Ti$_{3}$TaSi$_{2}$ in Cmmm was studied in SCAN, where its electronic density of states near the Fermi level (within about 0.2 eV) equals 0.743 states/eV per atom.

CaScSb in P4/nmm was studied in OFR2, where its electronic density of states near the Fermi level (within about 0.2 eV) equals 0.949 states/eV per atom.

Nb3RuCN2 in Immm was studied in r²SCAN+rVV10, where its electronic density of states near the Fermi level (within about 0.2 eV) equals 0.594 states/eV per atom.

Nb$_{3}$Co$_{2}$In$_{3}$ in P$\bar{6}$2m was studied in v2-sregTM, where its electronic density of states near the Fermi level (within about 0.2 eV) equals 0.380 states/eV per atom, its spin polarisation in the vicinity of the Fermi level equals -18.81 % and its largest local magnetic moment (spin contribution) equals 1.027 μB.

Within HSEsol, CaCdGe in P4/nmm is found to have an electronic density of states near the Fermi level (within about 0.2 eV) of 0.144 states/eV per atom.

ZrAuAl in P63/mmc (+3% uniaxial strain along [11-20]) was studied in LAK, where its electronic density of states near the Fermi level (within about 0.2 eV) equals 0.812 states/eV per atom.

Within PBEsol+SOC, SrCoAl$_{6}$ in P4/mmm is found to have an electronic density of states near the Fermi level (within about 0.2 eV) of 0.416 states/eV per atom.

Pt$_{3}$Al in Pm$\bar{3}$m (+0.8% (110) biaxial strain) was studied in LDA, where its electronic density of states near the Fermi level (within about 0.2 eV) equals 0.661 states/eV per atom, its average Fermi velocity equals 3.946 10⁵ m/s, its energy relative to the unstrained structure equals 2.688 meV/atom and its average in-plane normal stress (+ tensile, − compressive) equals 3.801 GPa.

Within r²SCAN+D3(BJ)-ATM, YTi$_{2}$N$_{3}$ in P$\bar{3}$m1 (at the lattice parameters of YZr$_{2}$N$_{3}$) is found to have an electronic density of states near the Fermi level (within about 0.2 eV) of 0.399 states/eV per atom.

Al$_{4}$AsSbBi$_{2}$ in P2/m (under an applied pressure of 1 GPa) was studied in HSE06, where its electronic density of states near the Fermi level (within about 0.2 eV) equals 0.370 states/eV per atom.

Within r²SCAN, Au$_{5}$Ag in P4/mmm (remark: doubtful) is found to have an electronic density of states near the Fermi level (within about 0.2 eV) of 0.240 states/eV per atom.

Within GGA-PBEsol, MgTiGa2 in P4/mmm is found to have an electronic density of states near the Fermi level (within about 0.2 eV) of 0.371 states/eV per atom, an average Fermi velocity of 5.314 10⁵ m/s, a Hill shear modulus of 66.56 GPa, a Young's modulus (Voigt–Reuss–Hill average) of 161.2 GPa, a C$_{11}$ of 174.7 GPa and a C$_{12}$ of 36.37 GPa.

V$_{5}$W$_{3}$ in Cmmm was studied in HSEsol, where its electronic density of states near the Fermi level (within about 0.2 eV) equals 0.956 states/eV per atom.

Within rev-vdW-DF2, Hf2ZnGa3 in R-3m is found to have an electronic density of states near the Fermi level (within about 0.2 eV) of 0.405 states/eV per atom.

Within GGA-PBEsol, InAl3P3Bi in P3m1 (at 3 GPa) is found to have an electronic density of states near the Fermi level (within about 0.2 eV) of 0.120 states/eV per atom.

HfPt2Cu in P4/mmm was studied in LDA, where its electronic density of states near the Fermi level (within about 0.2 eV) equals 0.588 states/eV per atom and its average Fermi velocity equals 3.696 10⁵ m/s.

Sn2CGe in Fmm2 was studied in HSE06, where its electronic density of states near the Fermi level (within about 0.2 eV) equals 0.239 states/eV per atom and its average Fermi velocity equals 9.403 10⁵ m/s.

Within LDA, MnCdSe$_{2}$ in R$\bar{3}$m (at the lattice parameters of MnHgSe$_{2}$) is found to have an electronic density of states near the Fermi level (within about 0.2 eV) of 0.473 states/eV per atom, an average Fermi velocity of 3.747 10⁵ m/s, a spin polarisation in the vicinity of the Fermi level of -14.15 % and a largest local magnetic moment (spin contribution) of 3.058 μB.

holmium cobalt boride (HoCo3B2) in #191 (uniaxially strained by +3% along [11-20], zero transverse strain) was studied in PBEsol+SOC (remark: doubtful: the cells may be in different spin or electronic states, so their differences needn't come from the stated change), where its electronic density of states near the Fermi level (within about 0.2 eV) equals 1.240 states/eV per atom and its maximum absolute local orbital moment equals 3.175 μB.

In2Al in I4/mcm was studied in optB88-vdW, where its electronic density of states near the Fermi level (within about 0.2 eV) equals 0.417 states/eV per atom.

Nb$_{5}$Fe in P4/mmm (-0.8% (001) biaxial strain) was studied in HSE06, where its electronic density of states near the Fermi level (within about 0.2 eV) equals 0.799 states/eV per atom, its spin polarisation in the vicinity of the Fermi level equals 8.59 %, its largest local magnetic moment (spin contribution) equals 2.810 μB, its energy relative to the unstrained structure equals 1.084 meV/atom and its average in-plane normal stress (+ tensile, − compressive) equals -1.530 GPa.

Ti$_{2}$Au$_{2}$C in R$\bar{3}$m was studied in HSE06, where its electronic density of states near the Fermi level (within about 0.2 eV) equals 0.303 states/eV per atom.

Within LDA, Pd$_{2}$GaSi in P4/mmm is found to have an electronic density of states near the Fermi level (within about 0.2 eV) of 0.310 states/eV per atom and an average Fermi velocity of 8.171 10⁵ m/s.

Y$_{2}$ZrZn in P4mm (at the lattice parameters of Sc$_{2}$ZrZn) was studied in r²SCAN+SOC, where its electronic density of states near the Fermi level (within about 0.2 eV) equals 1.081 states/eV per atom and its average Fermi velocity equals 2.636 10⁵ m/s.